Calculated properties

When trigonal Li2SnSe3 [P-31m] is calculated with evGW0 from PBE, the evGW0 direct band gap is 1.81 eV.
Measurements on Tl2SnS3 (monoclinic, C2/m) find a band gap of 1.44 eV. We ran evGW0 from r2SCAN on Tl2SnS3 [P21/m] and found that its evGW0 direct band gap is 1.45 eV.
We ran evGW0 from r2SCAN on hexagonal Be3VN3 [P-6m2] and found that its evGW0 direct band gap is 1.71 eV.
When hexagonal KZnP [P6_3/mmc] is calculated with evGW0 from r2SCAN, the evGW0 direct band gap is 2.06 eV.
We ran evGW0 from r2SCAN on tetragonal Ba7O2(O2)5 [I4mm] and found that its evGW0 direct band gap is 3.27 eV.
We ran evGW0 from r2SCAN on tetragonal RbReO4 [I4_1/a] and found that its evGW0 direct band gap is 7.82 eV.
When trigonal SrAlSnH [P3m1] is calculated with evGW0 from PBE, the evGW0 direct band gap is 1.74 eV.
When rhombohedral Na4HgAs2 [R-3m] is calculated with evGW0 from r2SCAN, the evGW0 direct band gap is 2.05 eV.
When Li3As [Fm-3m] is calculated with evGW0 from PBE, the evGW0 direct band gap is 3.56 eV.
We ran evGW0 from r2SCAN on Sr2Sc2(B2O5)(BO3)2 [P-1] and found that its evGW0 direct band gap is 8.32 eV.
We ran evGW0 from r2SCAN on orthorhombic LiH2PO4 [Pna2_1] and found that its evGW0 direct band gap is 10.18 eV.
When elpasolite Rb2NaAlF6 [Fm-3m] is calculated with evGW0 from PBE, the evGW0 direct band gap is 12.60 eV.
We ran evGW0 from r2SCAN on calcite-type AlBO3 and found that its evGW0 direct band gap is 9.90 eV.
When rhombohedral CsCaCl3 [R-3c] is calculated with evGW0 from r2SCAN, the evGW0 direct band gap is 8.94 eV.
We ran evGW0 from PBE on tetragonal Rb2SnBr5Cl [I4mm] and found that its evGW0 direct band gap is 3.49 eV.
We ran evGW0 from PBE on cubic Rb2NiH6 [Fm-3m] and found that its evGW0 direct band gap is 5.91 eV.